| formula | symmetry | case | method | remark | result | measured |
|---|---|---|---|---|---|---|
| TaSiC₂ | P3m1, No. 156 | - | r2SCAN | - | enthalpy of formation -0.15 eV atom⁻¹ | - |
| InCu7O4 | C2/m | - | PBEsol | doubtful: the gap is so narrow that the bands may be inverted | conduction-band effective mass 0.16 m_0 | - |
| orthorhombic CrGdO₃ | - | - | PBE+U | - | a 5.625 angstrom; unit-cell edge length b 7.720 angstrom; lattice parameter c 5.377 angstrom | a = 3.795 Å (perovskite, cubic or pseudocubic cell, on the paper's own axes) |
| Ge | - | sheet | BLYP | - | lowest zone-center optical phonon frequency (negative if imaginary) -140.6 1/cm | - |
| Ru₂Sc₃ | P6₃/m, No. 176 | - | PBE | without LO-TO splitting | highest-frequency Γ mode without LO–TO splitting 378 1/cm | - |
| LiIr | P-6m2 | +6.75% shear strain between [0001] and [11-20] | SevenNet-l3i5 (machine-learned potential) | - | energy difference ΔE with respect to the unstrained lattice 3.294 meV/atom; shear stress τ 1.103 GPa | - |
| NiNaKF₄ | Fmm2, No. 42 | - | PBEsol | doubtful: it includes the strain energy of another functional's geometry | enthalpy of formation -2.26 eV atom⁻¹ | - |
| ordered HfGe₀.₅Si₀.₅O₄ | I4̄m2, No. 119 | - | LAK | - | theoretical Eg (direct) 5.901 eV | - |